Calculated properties

crystal & space group & theory & net magnetization [Bohr magnetons per atom] \\
\hline
barium strontium nickel fluoride (BaSrNiF$_6$) & P-31c & r2SCAN+U & 0.2 \\
K3CaMn2Cl9 & P-3m1 & r2SCAN+U+rVV10 & 0.0 \\
Ta2VMo & Fm-3m & r²SCAN & 0.0 \\
Nb-Mn compound Nb$_5$Mn$_3$ & P4/mmm & r²SCAN & 0.0 \\
K$_2$Cu(SeO$_3$)$_2$ & C2/m & r2SCAN+U & 0.0 \\
SrLaMnSnO$_6$ & P1 & r2SCAN+U & 0.4 \\
MgCr$_7$(SO$_4$)$_{12}$ & P1 & r2SCAN+U & 0.3 \\
yttrium manganese arsenide (Y$_6$MnAs$_2$) & P-62m & r2SCAN+rVV10 & 0.2 \\
silver iron fluoride (AgFe$_2$F$_8$) & C2/m & r2SCAN+U & 0.0 \\
spiroffite-type Co$_2$Te$_3$O$_8$ & - & r2SCAN+U & 0.0 \\
barium neptunium sulfide (Ba$_3$NpS$_6$) & R-3c & r2SCAN+rVV10 & 0.0 \\
Ta-Fe-Ni compound TaFeNi$_2$ & P4/mmm & r²SCAN & 0.2 \\
lithium strontium plutonium oxide (LiSrPuO$_5$) & C2/c & r²SCAN & 0.0 \\
CePtH5 & Imm2 & r²SCAN & 0.0 \\
cobalt palladium silicide (CoPdSi) & P4/nmm & r²SCAN & 0.1 \\
uranium iron silicide (U$_2$Fe$_3$Si$_5$) & Ibam & r²SCAN & 0.0 \\
CaAl3(BO3)4 & R32 & r²SCAN & 0.1 \\
Y-Fe compound YFe & P6$_3$/mmc & r2SCAN+rVV10 & 0.0 \\
thallium copper bromide (Tl$_2$CuBr$_4$) & P4/mmm & r2SCAN+U+rVV10 & 0.0 \\
CsGd$_2$CuSeS$_3$ & Cmcm & r2SCAN+rVV10 & 0.0 \\
beryllium manganese fluoride (Be$_2$MnF$_6$) & C2/c & r2SCAN+U & 0.6 \\
Mg$_4$MnTe$_4$S & I-4 & r2SCAN+rVV10 & 0.0 \\
Ni-Pd compound Ni$_3$Pd$_4$ & C2/m & r²SCAN & 0.6 \\
sodium yttrium neptunium selenide (Na$_3$Y$_2$NpSe$_6$) & C2/m & r2SCAN+rVV10 & 0.0 \\
scandium nickel platinum silicide (Sc$_2$NiPt$_3$Si$_4$) & P-4m2 & r²SCAN & 0.0 \\
sodium strontium neptunium chloride (NaSrNpCl$_6$) & P-31c & r2SCAN+U & 0.4 \\
chromium rhodium boride (Cr$_3$RhB$_3$) & Cmcm & r²SCAN & 0.0 \\
Mn-Fe-Zn compound Mn$_2$FeZn & Pmm2 & r²SCAN & 0.0 \\
thallium cerium iron sulfide (TlCeFeS$_3$) & Cmcm & r2SCAN+rVV10 & 0.0 \\
manganese tantalum selenide (MnTaSe$_4$) & C2/m & r2SCAN+rVV10 & 0.6 \\
Sc-Ag compound Sc$_4$Ag & C2/m & r²SCAN & 0.1 \\
MnICl & P2$_1$/c & r2SCAN+U+rVV10 & 0.0 \\